Computed values

Cr1 Cu1 Rh2 (space group Pmmm) was studied in r²SCAN, where its shortest Rh–Cu distance equals 2.61 Å and its shortest Cr–Rh distance equals 2.62 Å. Ag3 Cl6 I2 Pu1 (space group C2/m) was studied in r²SCAN+U, where its formation energy per atom equals -1.07 eV per atom. Within r²SCAN, Y2PdN2 (space group I4/mmm) is found to have a ratio of absorption cross-section to particle volume for a small sphere suspended in water at wavelengths of 400 to 700 nm of 21 μm²/μm³ and a ratio of absorption cross-section to particle volume for a small sphere suspended in water at wavelengths of 700 to 1350 nm of 3.9 μm²/μm³. Br6 In1 Rb3 (space group P21/c) was studied in r²SCAN+rVV10, where its atomic volume equals 36.6 Å^3/atom. Mg1 Nb2 O9 Ra3 (space group P-3m1) was studied in r²SCAN shifted to the HSE06 gap, where its no(589 nm) equals 2.18 and its c-axis refractive index at 589 nm equals 2.15. Hf4SiN2 (space group Cmcm) was studied in r²SCAN, where its average Bader volume per Hf atom equals 13.9 Å³, its average Bader volume per Si atom equals 22.5 Å³ and its average Bader volume per N atom equals 12.3 Å³. NiMnF6 (space group R-3) was studied in r²SCAN+U, where its shear modulus of elasticity equals 39.6 GPa, its Young's modulus E equals 89.5 GPa, its lateral contraction ratio ν equals 0.13, its ρ equals 4.12 g/cm3, its incompressibility K equals 35.5 GPa and its A^U equals 2.7. In1 La2 Zn1 (space group Fm-3m) was studied in r²SCAN, where its shortest La–In distance equals 3.36 Å and its shortest La–Zn distance equals 3.36 Å.